First-principles data

Formula	Space group	Case	Theory	Remark	Vertical photoionization energy for electron emission from charge state -1 [eV]
monoclinic HfO2	P21/c	Br-for-O substitution, O site, CN = 3 (Hf), d_avg = 2.08 Å, M = 1 μB (q = 0), 0 μB (q = -1)	r2SCAN	one charge would lose its carrier to a band; such energies were too low in their lab check	0.49